Within DFT-PBEsol, Li2Pd3Zn [P4/mmm] is found to have a ΔH_f of -0.5 eV per atom.